According to HSE06, a sheet of MoTe2 (P-6m2) (1 layer) has an electron effective mass of 0.46 m_e. According to PET-OMAD-S (machine-learned potential), a neutral Si-on-Ge antisite (site 3 of 3) in Si5Ge3Sn2 (Imm2) (30-atom cell, from the pure elements) has a formation energy of 0.04 eV. According to TASK, Ga6Al2P3As5 (Pm) has a computed widest gap near the Fermi level of 2.009 eV and a computed gap between filled and empty levels of 2.009 eV. According to PET-OMat-S (machine-learned potential), the (100) surface of ScZrTe (P4/nmm) (12.2 Å film) has a surface energy of 0.96 J/m2. At the r2SCAN level, CdGa4Sb4Se (Cm) shows a lattice constant a of 7.511 Å, a lattice constant b of 4.336 Å and a lattice constant c of 17.89 Å. At the r2SCAN+rVV10 level, Sn3O4 (P2_1/c) shows a lattice constant a of 8.126 Å, a lattice constant b of 4.846 Å, a lattice constant c of 5.762 Å, a density of 6.171 g/cm³, a mean distance to the nearest neighbour of 2.070 Å and a β of the conventional cell of 94.82 °. At the vdW-DF2 level, a neutral Sr_i center in SrMg2Ti2O7 (Imm2) (supercell size: 24 atoms, reference: pure elements) (remark: doubtful: it includes the strain energy of another functional's geometry) shows a formation energy of 5.47 eV. According to HSE06, a neutral Se vacancy (site 3 of 3) in NbW3S2Se6 (Imm2) (24-atom cell) has a density of states within about 0.4 eV of the Fermi level of 0.308 states/eV per atom. According to HSE06, the (110) surface plane of Ti3Zn2Ga (P4/mmm) (4.0 Å thick film) has a computed band gap of 0.00 eV. According to PET-OMat-S (machine-learned potential), the (110) surface of TaNbGe4 (C2/m) (9.4 Å film) has a surface energy of 1.43 J/m2. At the MS2 level, a neutral V_Hf center in ordered Hf0.5Zr0.5Cr2 (F-43m) (supercell size: 24 atoms, reference: pure elements) (remark: doubtful: it includes the strain energy of another functional's geometry) shows a formation energy of 5.49 eV. At the PBEsol level, TaNb2MoCo12 (I4mm) shows a density of states within about 0.4 eV of the Fermi level of 0.986 states/eV per atom. According to PET-OMat-S (machine-learned potential), the (11-20) surface plane of LaGa2Ge2 (P-3m1) (4.4 Å thick film) has a surface energy of 0.69 J/m2. At the PBEsol level, a neutral V_Hf center in Cr4Hf2Ge5 (Ibam) (supercell size: 44 atoms, reference: pure elements) (remark: doubtful) shows a formation energy of 1.93 eV. At the r2SCAN level, the (010) surface plane of SrLaAu3 (Cmcm) (14.3 Å thick film) shows a surface energy of 0.74 J/m2. According to PBEsol, the (101) surface plane of Pd4Bi3 (I4/mmm) (3.5 Å thick film) (remark: doubtful) has a density of states within about 0.2 eV of the Fermi level of 0.599 states/eV per atom. According to r2SCAN, the (010) surface of ScZr2Au6 (C2/m) (7.7 Å film) has a surface energy of 1.04 J/m2. According to HISS, Ti5Ru4Cu (P4/m) has a density of states within about 0.2 eV of the Fermi level of 0.451 states/eV per atom. According to PET-OMat-S (machine-learned potential), a Nb_W center (site 2 of 2) in WIrRh2 (Amm2) (sublattice concentration 1/8) has a substitution energy of -0.96 eV. At the MACE-MPA-0 (machine-learned potential) level, Cs3RbRhO4 (Cm) shows a shear modulus (Hill average) of 8.69 GPa, a Young's modulus (Hill average) of 23.01 GPa, a highest zone-centre vibration of the computed cell of 613.4 cm⁻¹, an energy of mixing from Cs4RhO4 and Rb4RhO4 in the C2/m structure of 2.045 meV/atom, a Poisson's ratio (Hill average) of 0.324 and a longitudinal speed of sound in a polycrystal of 2.634 km/s. At the HSE06 level, a neutral Rh_Ga center in Rh3PtGa2 (P2/m) (periodic cell with 24 atoms) shows a density of states within about 0.4 eV of the Fermi level of 0.576 states/eV per atom. According to r2SCAN, Ga substituting for Au in Mg2PdAu4Zn (P4/mmm) (1 in 16) has a substitution energy of 0.21 eV. At the PET-OMat-S (machine-learned potential) level, W3GaAl3Ge2 (C2) shows a lowest optical phonon at the zone centre (negative if imaginary) of 60.15 cm⁻¹. According to LDA, a neutral V_W center (next to 3 S and 3 Te) in ordered WS0.5Te1.5 (Pmn2_1) (supercell size: 24 atoms, reference: pure elements) (remark: doubtful: it includes the strain energy of another functional's geometry) has a formation energy of 3.52 eV. At the HSE06 level, the (001) surface plane of Ta2WGe3Si3 (C2) (13.2 Å thick film) shows a computed band gap of 0.00 eV. According to HSE06, Al2NP (Cm) has a volume of 14.6 Å³/atom. At the r2SCAN+D3(BJ) level, Mn substituting for Sb (3-fold site) in Sb2AsS2 (C2/m) (1 in 12) shows a substitution energy of 0.01 eV. According to PET-MAD-S 1.6 (machine-learned potential), an Au_Cd center in wurtz-stannite Cu2CdSiSe4 (sublattice concentration 1/4) has a substitution energy of 1.63 eV. At the HSE06 level, Ta2Nb2Ir5 (Immm) shows a computed band gap of 0.00 eV. At the HSE06 level, a neutral Ga_i center in Ta6Ga5 (P6_3/mmc) (44-atom simulation cell, Ta-rich chemical potentials) (remark: doubtful: it includes the strain energy of another functional's geometry) shows a formation energy of 0.49 eV. According to TM, the (101) surface plane of scheelite-type LuVO4 (I4_1/a) (13.5 Å thick film) has an ionization potential of 6.09 eV. At the PBEsol level, a B_Al center in chalcopyrite CuAlSe2 (I-42d) (sublattice concentration 1/8) shows a substitution energy of 2.22 eV.